* OH-terminated α-cristobalite SiO2(101) with 4.9 OH nm⁻² as single silanols, reaction O-BCl2* + H2O2 → O-BCl(OOH)* + HCl (co-reactant's ligand exchange; following O-H* + BCl3 → O-BCl2* + HCl; the grafted B is bonded to one O of the surface), 1.63 nm² cell: r2SCAN+rVV10 (remark: charges from the smooth valence density) transition-state Bader charge of the reacting boron atom 2.24 e, transition-state Bader charge of the reacting chlorine atom -0.62 e